Calculated properties

compound	case	method	remark	mean adsorption energy per O atom (O taken from gaseous H2O minus H2, negative if exothermic) [eV]
layer of atomic O on the Al/Co-terminated CoAl(110) surface	10.3 at./nm² of O	RPBE on rescaled rev-vdW-DF2 geometries	the same calculation in rev-vdW-DF2 missed its lab check on pure metals; magnetic, but relaxed without spin	-0.53
a layer of atomic O on the Ni-terminated δ-Ni2Si(100) surface	axes b < a < c, 5.7 O atoms/nm²	BEEF-vdW on rescaled rev-vdW-DF2 geometries	the same calculation in rev-vdW-DF2 missed its lab check on pure metals; the clean slab may be magnetic; metastable, as a structure with a displaced host atom lies lower	-0.13
layer of atomic O on the Si-terminated PtSi(011) surface	axes b < a < c, 10.1 O atoms/nm²	rev-vdW-DF2	this method missed its lab check on pure metals; metastable, as a structure with a displaced host atom lies over 1 eV lower	0.24
layer of atomic O on the Ir(111) surface	10.3 at./nm² of O	BEEF-vdW on rescaled rev-vdW-DF2 geometries	the same calculation in rev-vdW-DF2 missed its lab check on pure metals	1.00